DFT results

We ran RPBE on C_i at the (113) twin boundary in TiSi2 (C54) (1.4 solute atoms per square nanometre, a-axis shortest, c-axis longest) (remark: not checked against measurements) and found that its E_seg (best site, relative to the matching site in bulk TiSi2, negative if bound) is -1.78 eV.